Simulation summary

Calculations on neutral interstitial arsenic in TlMnAsI$_6$ (P312, No. 149) (supercell size: 27 atoms, reference: pure elements) with r²SCAN yield an E$_{form}$ of 1.05 eV.

Calculations on neutral interstitial sulfur in KIrS$_2$ (R$\bar{3}$m, No. 166) (supercell size: 28 atoms, reference: pure elements) with TPSS (remark: doubtful: it includes the strain energy of another functional's geometry) yield an E$_{form}$ of 2.09 eV.

With HSE06, we obtain for a neutral titanium antisite on the tungsten site in HfWTi$_3$C$_5$ (R3m, No. 160) (supercell size: 40 atoms, reference: pure elements) (remark: doubtful: it includes the strain energy of another functional's geometry) an E$_{form}$ of -2.31 eV.

With r²SCAN, we obtain for a neutral hafnium antisite on the titanium site (site 1 of 2) in ordered Hf$_{0.25}$Ti$_{0.75}$O$_2$ (Immm, No. 71) (supercell size: 36 atoms, reference: pure elements) (remark: doubtful) an E$_{form}$ of -1.03 eV.

Calculations on the neutral xenon interstitial in CsTe$_2$O$_6$ (Fd$\bar{3}$m, No. 227) (supercell size: 36 atoms, reference: pure elements) with r²SCAN (remark: doubtful: the cells may differ in a second way, such as a distortion that only some of them made, so their differences needn't come from the stated change) yield an E$_{form}$ of 4.37 eV.

With r²SCAN, we obtain for a neutral oxygen vacancy in ordered Mg$_{0.5}$Cd$_{0.5}$O (I$\bar{4}$2d, No. 122) (supercell size: 32 atoms, reference: pure elements) an E$_{form}$ of 3.99 eV.

Calculations on a neutral C interstitial in Sc5CSe4 (I4/m) (30-atom cell, from the pure elements) with r²SCAN yield an E$_{form}$ of -0.79 eV.

Calculations on a neutral tellurium vacancy (next to 2 Cd and 2 Mg) in ordered Mg$_{0.4}$Cd$_{0.6}$Se$_{0.4}$Te$_{0.6}$ (Imm2, No. 44) (supercell size: 30 atoms, reference: pure elements) with MACE-MPA-0 (machine-learned potential) yield an E$_{form}$ of 2.77 eV.

Calculations on the neutral copper interstitial in ordered In$_{0.375}$Ga$_{0.625}$P$_{0.25}$As$_{0.75}$ (P1, No. 1) (supercell size: 32 atoms, reference: pure elements) with PET-MAD-S 1.6 (machine-learned potential) yield an E$_{form}$ of 1.23 eV.

Calculations on a neutral yttrium antisite on the cobalt site in YTaCo$_4$B$_4$ (P4/mmm, No. 123) (supercell size: 40 atoms, reference: pure elements) with mBEEF (remark: doubtful: it includes the strain energy of another functional's geometry) yield an E$_{form}$ of 5.37 eV.

With SOGGA, we obtain for a neutral titanium vacancy (site 3 of 4) in ordered Hf$_{0.125}$Ti$_{0.875}$N (Cmmm, No. 65) (supercell size: 32 atoms, reference: pure elements) (remark: doubtful: it includes the strain energy of another functional's geometry) an E$_{form}$ of 3.70 eV.

With vdW-DF2, we obtain for a neutral magnesium vacancy in Mg$_2$Au$_4$AgAl (R$\bar{3}$m, No. 166) (supercell size: 32 atoms, reference: pure elements) (remark: doubtful: it includes the strain energy of another functional's geometry) an E$_{form}$ of 0.64 eV.

Calculations on a neutral sulfur vacancy (site 1 of 2) in TiS$_2$I$_2$ (C2/m, No. 12) (supercell size: 30 atoms, reference: pure elements) with rVV10 yield an E$_{form}$ of 0.26 eV.

Calculations on a neutral vanadium vacancy in V$_3$Mo$_4$ (R$\bar{3}$, No. 148) (supercell size: 28 atoms, chemical potential limit: Mo-rich) with PBEsol yield an E$_{form}$ of 3.44 eV.

With PBEsol, we obtain for a neutral Ta vacancy (site 2 of 3) in Ta3Si5C8 (Pm) (32-atom cell, from the pure elements) an E$_{form}$ of 2.70 eV.

With HSE06, we obtain for neutral interstitial oxygen in BeO (P6$_3$/m, No. 176) (supercell size: 36 atoms, chemical potential limit: Be-rich) (remark: doubtful: it includes the strain energy of another functional's geometry) an E$_{form}$ of 8.17 eV.